Computed values

N1 Ti6 in P3̄1m, no. 162 | r²SCAN | mean interband ε2 from 800 to 2500 nm: 39
Cu1 Pd3 Zn2 in Cmmm, no. 65 | r²SCAN | mean interband ε2 from 800 to 2500 nm: 27
Y2Ir in Pnma | r²SCAN | mean interband ε2 from 800 to 2500 nm: 28
Hf4TiIn3 in P4/mmm | r²SCAN | mean interband ε2 from 800 to 2500 nm: 31
Hf2CuSi4 in Cmcm | r²SCAN | mean interband ε2 from 800 to 2500 nm: 34
Cr1 Fe2 Pt1 in P4/mmm, no. 123 | r²SCAN | mean interband ε2 from 800 to 2500 nm: 23
MoCrAl in I4mm | r²SCAN | mean interband ε2 from 800 to 2500 nm: 27
Ca2 Ge3 Zn1 in Pmm2, no. 25 | r²SCAN | mean interband ε2 from 800 to 2500 nm: 18